{"compound": "Cl at the coincidence interface of Mo(110) with two sheets of graphene", "system": "one solute atom per 1.12 nm², matched at 16:22 surface cells, rotated by 6.2°, graphene strained by -0.1% and -2.6%", "method": "RPBE+D4", "remark": "not checked against measurements; an idealized interface, with no sites tried inside the graphene; a lower, rearranged form isn't counted; its dispersion energy is unsure; its electronic state is unsure", "energy change on moving the solute from a substitutional site in bulk Mo to the most stable segregation site [eV]": -3.31}
{"compound": "Sb segregant at the Σ3 (112)[11̄0] STGB in bcc Mo", "system": "Γ = 1/0.73 atoms/nm²", "method": "PBEsol", "remark": "the same calculation in r2SCAN missed its lab check", "energy change on moving the solute from a substitutional site in bulk Mo to the most stable segregation site [eV]": -0.30}
{"compound": "Ag segregated to the coincidence interface between Mo(110) and N-terminated wurtzite AlN(0001̄)", "system": "substituting on the most compressed Mo site, one solute atom per 0.84 nm², matched at 6:5 surface cells, rotated by 19.5°, AlN strained by 1.4% and -0.6%", "method": "r²SCAN", "remark": "not checked against measurements; an idealized interface, with no sites tried inside the AlN", "segregation energy relative to a substitutional site in bulk Mo (negative = favorable segregation) [eV]": -1.02}
{"compound": "Cr at the Mo(110)/TaN(0001) coincidence interface with Ta-terminated WC-type TaN", "system": "solute coverage 1 atom per 1.05 nm², 15:14 coincidence cell, 0.4° rotation, TaN strained 1.4% and -0.7%", "method": "RPBE", "remark": "not checked against measurements; an idealized interface, with no sites tried inside the TaN", "energy change on moving the solute from a substitutional site in bulk Mo to the most stable segregation site [eV]": -0.02}
{"compound": "Bi at the coincidence interface of Mo(110) with bcc Ta(110)", "system": "one solute atom per 0.63 nm², matched at 9:8 surface cells, rotated by 19.5°, Ta strained by 1.1% and 1.1%", "method": "r²SCAN", "remark": "not checked against measurements; an idealized interface, with no sites tried inside the Ta; an atom of the conductor has entered the other material", "energy change on moving the solute from a substitutional site in bulk Mo to the most stable segregation site [eV]": -0.30}